Calculated properties

Q: What does RPBE give for the (10-17) surface of Pd4Ag3 (R-3m)?
A: The non-dissociative O2 adsorption energy with the RPBE functional is -0.40 eV.